{"formula": "surface reaction NHNH_ads → NHN_ads + H_ads on single-crystal Mo(110)", "xc": "RPBE//rev-vdW-DF2", "activation barrier from the adsorbed reactant [eV]": 1.18, "energy of the transition state relative to the gas-phase reactant [eV]": -1.58}